Simulation summary

TiTaIrPtSi2 (space group Pmm2, orthorhombic), temperature: 300, mass of: Si, mass: 72.6; Boltzmann equation in PET-MAD, on a structure that the potential relaxed and DFT didn't, with Si's mass set to 72.6; average lattice thermal conductivity at 300 K from the Boltzmann transport equation (machine-learned potential, mass of one element changed): 22.94 W/mK; largest eigenvalue of the κl tensor at 300 K (Peierls–Boltzmann equation, machine-learned force field, mass of one species rescaled): 24.18 W/mK; phonon thermal conductivity κph in the lowest-κ direction at 300 K, from the Boltzmann equation with an ML potential and a modified mass for one element: 20.75 W/mK; MLIP-BTE phonon thermal conductivity anisotropy factor (highest/lowest direction) at 300 K with one element's atomic mass modified: 1.17; directionally averaged lattice thermal conductivity of the isotopically pure crystal at 300 K from the Boltzmann transport equation using a machine-learned interatomic potential, with a modified mass for one element: 23.36 W/mK; phonon ⟨Γ/ω⟩ at 300 K (MLIP, BTE, modified mass for one element): 0.29 %
CsLuMg2Se4 (space group P-3m1, trigonal), temperature: 300, mass of: Cs, mass: 39.1; Boltzmann equation in PET-MAD, on a structure that the potential relaxed and DFT didn't, with Cs's mass set to 39.1; average lattice thermal conductivity at 300 K from the Boltzmann transport equation (machine-learned potential, mass of one element changed): 5.03 W/mK; largest eigenvalue of the κl tensor at 300 K (Peierls–Boltzmann equation, machine-learned force field, mass of one species rescaled): 6.63 W/mK; phonon thermal conductivity κph in the lowest-κ direction at 300 K, from the Boltzmann equation with an ML potential and a modified mass for one element: 1.81 W/mK; MLIP-BTE phonon thermal conductivity anisotropy factor (highest/lowest direction) at 300 K with one element's atomic mass modified: 3.67; directionally averaged lattice thermal conductivity of the isotopically pure crystal at 300 K from the Boltzmann transport equation using a machine-learned interatomic potential, with a modified mass for one element: 5.24 W/mK; phonon ⟨Γ/ω⟩ at 300 K (MLIP, BTE, modified mass for one element): 1.20 %